Calculations on the (1 0 0) simple cubic Sb surface (top layer Sb, then Sb) with r²SCAN+rVV10 yield an E_surf of 0.5 J m⁻². Calculations on the (1 0 0) CuInSnSe₄ surface (No. 82) (top layer Se, then a half-occupied layer of Se and CuInSn) with r²SCAN+rVV10 yield an E_surf of 0.6 J m⁻². Calculations on interstitial Co in B-Ta2O5 (C2/c) with r²SCAN with HSE06 band edges (remark: further charges may be stable) yield a no. of unpaired electrons for defect charge +4 of 1, a no. of unpaired electrons for defect charge +3 of 0.00, a no. of unpaired electrons for defect charge +2 of 3 and a no. of unpaired electrons for defect charge +1 of 2. Calculations on the (1 0 0) YBiF₆ surface (No. 225) (top layer F, then YBiF₄, from the bulk band edges) with HSE06 yield an ionization potential (IP) of 9.5 eV. With HSE06, we obtain for the (001) surface of Ba3Si4 (P42/mnm) (ending in half a plane of Ba over Ba, from the bulk band edges) an electron affinity of 2.4 eV. With PBE0, we obtain for Be on B's site next to C on B's site in h-BN (P63/mmc) a (0/-) defect level above the top of the valence band of 5.24 eV. With r2SCAN, we obtain for the dilute limit of Al doping in Hf₂InC MAX phase (No. 194) (remark: it replaces In) a dissolution energy at saturation of 0.27 eV and a volume change of the host lattice of -2.0 Å³ per solute atom. Calculations on the (110) surface of Ca2CuF8 (C2/m) (ending in F over Cu, from the bulk band edges) with r2SCAN (remark: The electron affinity lies outside the usual range, so it may be wrong) yield an electron affinity of 9.8 eV.